DFT (PBE) predicts that SnGe (space group P6₃mc) has an energy per atom referenced to the F222 structure of -124.7 meV/atom.